First-principles data

Compound & Space group & Theory & V$_{zz}$ at the Pt nucleus [×10²¹ V/m²] & Platinum electric field gradient (EFG) asymmetry parameter \\
\hline
La$_{8}$RuRhPt$_{2}$ & P2/m, no. 10 & r2SCAN & -34.1 & 0.65 \\